Calculated properties

At the PET-OMat-S (machine-learned potential) level, AuCd (Pm-3m) (on the lattice of AuZn) shows a bulk elastic modulus of 237 GPa.